At the DFT-PBEsol level, O5 Sr2 V2 in Pmmm shows a mass per unit volume of 5.357 g/cm3, a mean nearest-neighbour (NN) spacing of 2.048 Å, a lattice parameter along the a axis of 3.767 Å, a lattice constant b of 3.830 Å, a c of 7.672 Å and an avg. 1NN shell distance (V site) of 1.910 Å.

According to DFT (r2SCAN), Bi1 Ga2 Mn1 O8 in Cmmm has a mass per unit volume of 6.905 g/cm3, a mean nearest-neighbour (NN) spacing of 1.923 Å, a lattice parameter along the a axis of 6.425 Å, a lattice constant b of 6.477 Å, a c of 6.141 Å and an average nearest-neighbor distance at the 6-coordinate Bi site of 2.095 Å.